Calculated properties

crystal & space group & method & remark & result & observed \\
\hline
Sr3HfSnO7 & I4mm & MACE-MPA-0 (machine-learned potential) & without LO-TO splitting & highest zone-center phonon frequency 694 cm⁻¹ & - \\
TiS$_{2}$ & Pa$\bar{3}$ & LDA & doubtful: it includes the strain energy of another functional's geometry & formation energy -1.18 eV per atom & TiS2 (P-3m1): formation enthalpy = -407.1 kJ/mol (298 K) \\